With PBEsol on HSE06 geometries, we obtain for N_i in zinc-blende GaAs [F-43m, no. 216] (charge 0, spin 1/2, about C2v symmetry, nucleus: As with 4 Ga at 2.43 to 2.46 Å, 3.67 Å from the atom with the most spin, mean of 4 alike) (remark: the isotropic part lacks core polarization; in a test radical the isotropic part was over 25% off the all-electron value) a ⁷⁵As isotropic hyperfine coupling constant a_iso of 38.0 MHz and a ⁷⁵As anisotropic HFCC (A∥ − A_iso)/2 of 8.12 MHz.